## Cr$_5$Ge$_3$ in I4/mcm, tetragonal, at 300 K
r2SCAN results
remark: metallic, and in good metals electrons carry most of the heat; the lattice part leaves out scattering by electrons, so may be too high
lattice thermal conductivity along the a axis: 3.0 W m-1 K-1
phonon thermal conductivity along b: 3.0 W m-1 K-1
κ$_{ph}$ ∥ c: 2.0 W m-1 K-1